Calculated properties

Compound & System & Theory & Remark & Result \\
\hline
WSi$_2$ (001) [I4/mmm]/HfO$_2$ (100) [Pca2$_1$] interface & - & r2SCAN+rVV10 with HSE06 band edges & this method failed a lab check: a barrier's change between two metals on one substrate & electron Schottky barrier 1.37 eV; hole Schottky barrier 4.67 eV \\
P-doped PtSi(110)/Si(111) interface (P on Si site) & at a coverage of 1.3 × 10¹⁴ atoms cm⁻² & HSE06 & an idealized interface; the same calculation in r2SCAN failed its lab check & electron Schottky barrier height 0.11 eV; Schottky barrier height to p-type material, φ$_{Bp}$ 1.04 eV \\
In$_{0.375}$Al$_{0.5625}$Ga$_{0.0625}$As/In$_{0.4375}$Al$_{0.5625}$As$_{0.875}$P$_{0.125}$ interface on a (110) InP substrate & - & HSE06 + spin-orbit coupling & - & conduction band offset of In$_{0.4375}$Al$_{0.5625}$As$_{0.875}$P$_{0.125}$ with respect to In$_{0.375}$Al$_{0.5625}$Ga$_{0.0625}$As 0.055 eV; valence band offset of In$_{0.375}$Al$_{0.5625}$Ga$_{0.0625}$As with respect to In$_{0.4375}$Al$_{0.5625}$As$_{0.875}$P$_{0.125}$ 0.055 eV; calculated energy gap of In$_{0.375}$Al$_{0.5625}$Ga$_{0.0625}$As 1.431 eV; calculated energy gap of In$_{0.4375}$Al$_{0.5625}$As$_{0.875}$P$_{0.125}$ 1.541 eV \\
β-Ga$_2$O$_3$ (001) covered by TiCu & - & r2SCAN with HSE06 band edges & this method failed its lab check & electron Schottky barrier -0.19 eV; hole Schottky barrier 4.38 eV \\
film of YSi (010) [Cmcm] on Sb$_2$Te$_3$ (0001) [R$\bar{3}$m] & - & r2SCAN+rVV10 & this method failed a lab check: work of separation & interfacial work of separation 1.24 J/m^2 \\
amorphous Zn0.6Zr0.4O1.4 on 4H-SiC & - & r2SCAN with hybrid band edges & a learned potential made the glass & valence band offset (barrier for holes from 4H-SiC into Zn$_{0.6}$Zr$_{0.4}$O$_{1.4}$) 1.892 eV \\
film of BAs (111)B [F$\bar{4}$3m] on ZrSiO$_4$ (100) [I4$_1$/amd] & - & r2SCAN+rVV10 & - & interfacial work of separation 0.92 J/m^2; smallest cross-interface atomic separation 1.35 angstrom; interface dipole 1.20 eV \\
amorphous Si1O1.71N0.19 on GaAs & - & dielectric-dependent PBE0 & a learned potential made the glass; this method failed its lab check & calculated gate dielectric bandgap 8.546 eV \\
Ti$_5$Si$_3$(0001)/Si$_{0.5}$Ge$_{0.5}$(111) interface with As substituted for Ge or Si & at a coverage of 0.63 × 10¹⁴ atoms cm⁻² & r2SCAN & another sort of site lies lower; an idealized interface; this method failed its lab check & change in the conduction-band Schottky barrier with dopant segregation (doped − undoped) 0.00 eV \\
OsTi/a-HfO$_2$ & - & r2SCAN & a learned potential made the glass; this method failed a lab check: effective work function on HfO₂ & effective work function 3.683 eV \\
largely disordered Pb3Al on amorphous Al2O3 with 4.5 O/nm² between them & - & r2SCAN & a learned potential made the glass & electrode work function (WF) after interface cleavage 4.911 eV \\
film of TiSi$_2$ (010) [Fddd] on YPt$_3$ (111) [Pm$\bar{3}$m] & - & r2SCAN+rVV10 & - & interfacial work of separation 3.78 J/m^2; smallest cross-interface atomic separation 2.31 angstrom; ΔΦ (TiSi$_2$ relative to YPt$_3$) 0.22 eV \\
Si (001) covered by ErSi, with segregated F & - & r2SCAN with HSE06 band edges & this method failed its lab check; 4f levels left out & electron Schottky barrier 0.42 eV; hole Schottky barrier 0.70 eV \\
film of AlInN$_2$ (010) [Pmc2$_1$] [wurtzite (10-10)] on BN (100) [F$\bar{4}$3m] & - & r2SCAN+rVV10 & - & interfacial work of separation 2.50 J/m^2; smallest cross-interface atomic separation 1.47 angstrom; interface dipole -1.42 eV \\
film of YZn (110) [Pm$\bar{3}$m] on BN (110) [F$\bar{4}$3m] & - & r2SCAN+rVV10 & - & smallest cross-interface atomic separation 2.47 angstrom; interface dipole -1.19 eV \\
crystalline WZrN2 on amorphous HfSiO4 & - & r2SCAN & a learned potential made the glass & electrode work function (WF) after interface cleavage 4.367 eV; unrelaxed work of separation 0.963 J/m^2 \\
In$_{0.125}$Al$_{0.8125}$Ga$_{0.0625}$N/Al$_x$Ga$_{1-x}$N (x = 0.125) interface on a (0001) GaN substrate & - & HSE06 + spin-orbit coupling & this method failed a lab check: barrier for holes & valence band offset of In$_{0.125}$Al$_{0.8125}$Ga$_{0.0625}$N with respect to Al$_{0.125}$Ga$_{0.875}$N -0.316 eV \\
R-3m Sb(0001) on Pnnm OsSb2(010) & - & r2SCAN+rVV10 with HSE06 band edges & this method failed a lab check: a barrier's change between two metals on one substrate & electron Schottky barrier 0.00 eV; hole Schottky barrier 0.88 eV \\
CdTe (110) covered by ErSi & - & r2SCAN with HSE06 band edges & this method failed a lab check: a barrier's change between two contacts on one III–V crystal; this method failed a lab check: a barrier's change between two nitrides or other such compounds on Si or Ge; 4f levels left out & electron Schottky barrier -0.16 eV; hole Schottky barrier 1.40 eV \\
MgAl$_2$O$_4$ (110) [Fd$\bar{3}$m] on top of KNbO$_3$ (010) [Amm2] & - & r2SCAN+rVV10 with HSE06 band edges & - & valence band offset of MgAl$_2$O$_4$ with respect to KNbO$_3$ -0.11 eV; conduction band offset of MgAl$_2$O$_4$ with respect to KNbO$_3$ 3.86 eV \\
film of Ni$_3$N (0001) [P6$_3$22] on KMgF$_3$ (100) [Pm$\bar{3}$m] & - & r2SCAN+rVV10 & this method failed a lab check: work of separation & interfacial work of separation 0.58 J/m^2 \\
RuAl(110) on SnO2(101) (rutile structure) & - & r2SCAN+rVV10 with HSE06 band edges & - & electron Schottky barrier -0.16 eV \\
CdS (0001) covered by Re$_3$B & - & r2SCAN & - & interface energy E$_{int}$ 1.40 J/m^2 \\
film of Si$_2$N$_2$O (110) [Cmc2$_1$] on InSe (0001) [P6$_3$/mmc] & - & r2SCAN+rVV10 & - & interfacial work of separation 0.43 J/m^2; smallest cross-interface atomic separation 2.51 angstrom; interface dipole 1.31 eV \\
Cr$_3$C$_2$ (001) [Pnma]/CaSnO$_3$ (10$\bar{1}$4) [R$\bar{3}$] interface & - & r2SCAN+rVV10 with HSE06 band edges & this method failed a lab check: a barrier's change between two metals on one substrate & electron Schottky barrier 0.16 eV; hole Schottky barrier 4.64 eV \\
Xe (110) [Fm$\bar{3}$m] on top of TiO$_2$ (101) [I4$_1$/amd] & - & r2SCAN+rVV10 with HSE06 band edges & - & valence band offset of Xe with respect to TiO$_2$ 0.40 eV; conduction band offset of Xe with respect to TiO$_2$ 3.77 eV \\
film of BN (0001) [P6$_3$/mmc] on AcOCl (001) [P4/nmm] & - & r2SCAN+rVV10 & - & interfacial work of separation 0.26 J/m^2; smallest cross-interface atomic separation 3.25 angstrom; interface dipole -0.22 eV \\
Pm-3m Ti3AlC(100) on I41/a BaWO4(001) & - & r2SCAN+rVV10 & this method failed a lab check: work of separation & interfacial work of separation 2.21 J/m^2 \\
ZrSe$_3$/InSe bilayer & - & HSE06 with r2SCAN's spin-orbit shift & - & calculated energy gap of InSe 2.388 eV; calculated energy gap of ZrSe$_3$ 1.222 eV \\
GaN/Al$_x$Ga$_{1-x}$N (x = 0.4375) interface on a (0001) AlN substrate & - & HSE06 + spin-orbit coupling & this method failed a lab check: barrier for holes & valence band offset of GaN with respect to Al$_{0.4375}$Ga$_{0.5625}$N 0.416 eV \\
Ir(111) on Ta-ended Ta2N(0001) (ε-Fe2N structure) & - & r2SCAN+rVV10 & - & interface spacing 2.14 angstrom \\
ZnS/Zn$_x$Mg$_{1-x}$S (x = 0.25) interface on a (001) Zn$_{0.6875}$Mg$_{0.3125}$S substrate & - & HSE06 + spin-orbit coupling & - & conduction band offset of Zn$_{0.25}$Mg$_{0.75}$S with respect to ZnS 0.153 eV; valence band offset of ZnS with respect to Zn$_{0.25}$Mg$_{0.75}$S 0.732 eV; calculated energy gap of ZnS 3.257 eV; calculated energy gap of Zn$_{0.25}$Mg$_{0.75}$S 4.143 eV \\